First-principles data

r2SCAN ΔSCF on r2SCAN+rVV10 geometries gives a surface Ru atom (bonded to H, 6 Al and 4 Ru; 0.1 Å above the adsorbate-free surface's top heavy atom) beside reacted EtSH (split into C2H5S (on Ru) and H (on Ru)) on bare RuAl(110) (coverage 1.00 per nm²) (remark: its lab check passed, but had no case like this; other products may be lower) a Ru 3d5/2 core-level shift with respect to the substrate line of -0.05 eV, an initial-state component of the Ru 3d5/2 binding energy shift with respect to the substrate line of 0.04 eV and a Ru 3d5/2 XPS shift due to final-state effects, measured from the substrate's own peak of -0.09 eV.